LiGa2SbTe2 in I-4m2, start: r²SCAN, carriers: holes | G0W0 from r2SCAN | hole mass by G0W0, in the lightest direction 0.34 mₑ | hole mass by G0W0, in the heaviest direction 0.79 mₑ | assured density-of-states mass of the holes by G0W0 0.37 mₑ | complexity factor of the holes by G0W0 0.8 | assured complexity factor of the holes by G0W0 0.8
SiC in Cmc2₁, no. 36, start: r²SCAN, carriers: holes | G0W0 from r2SCAN | hole mass by G0W0, in the lightest direction 0.67 mₑ | hole mass by G0W0, in the heaviest direction 11.33 mₑ | assured density-of-states mass of the holes by G0W0 1.64 mₑ | complexity factor of the holes by G0W0 1.4 | assured complexity factor of the holes by G0W0 1.4
CdSiSb₂ in I4̄2d, no. 122, start: r²SCAN, carriers: holes | G0W0 from r2SCAN | hole mass by G0W0, in the lightest direction 0.14 mₑ | hole mass by G0W0, in the heaviest direction 0.34 mₑ | assured density-of-states mass of the holes by G0W0 0.22 mₑ | complexity factor of the holes by G0W0 1.0 | assured complexity factor of the holes by G0W0 1.0
GeB₄O₇ in Pmn2₁, no. 31, start: r²SCAN, carriers: holes | G0W0 from r2SCAN | hole mass by G0W0, in the lightest direction 1.90 mₑ | hole mass by G0W0, in the heaviest direction 2.64 mₑ | assured density-of-states mass of the holes by G0W0 2.31 mₑ | complexity factor of the holes by G0W0 1.1 | assured complexity factor of the holes by G0W0 1.1
Ba2In4AsP3 in P3m1, start: r²SCAN, carriers: holes | G0W0 from r2SCAN | hole mass by G0W0, in the lightest direction 0.07 mₑ | hole mass by G0W0, in the heaviest direction 0.41 mₑ | assured density-of-states mass of the holes by G0W0 0.21 mₑ | complexity factor of the holes by G0W0 1.6 | assured complexity factor of the holes by G0W0 1.6
ZnSiAs₂ in P4̄2c, no. 112, start: r²SCAN, carriers: holes | G0W0 from r2SCAN | hole mass by G0W0, in the lightest direction 0.28 mₑ | hole mass by G0W0, in the heaviest direction 0.41 mₑ | assured density-of-states mass of the holes by G0W0 0.33 mₑ | complexity factor of the holes by G0W0 0.9 | assured complexity factor of the holes by G0W0 0.9